Simulation summary

formula; space group; case; functional; κ_lat [W/(m·K)]; κ_lat without phonon-isotope scattering [W/(m·K)]; polycrystalline lattice thermal conductivity (100 nm grain size) [W/(m·K)]; lattice thermal diffusivity αL [mm²/s]; CV [MJ/(m³ K)]; anharmonic phonon line width in % of frequency (heat-capacity-weighted average)
FeRuTe4; #10; evaluated at temperature T = 300 K; r2SCAN; 18; 20; 9.8; 10; 1.76; 0.34
CrMoF6; #148; evaluated at temperature T = 600 K; r²SCAN+U; 5.4; 5.4; 4.4; 1.8; 3.04; 4.0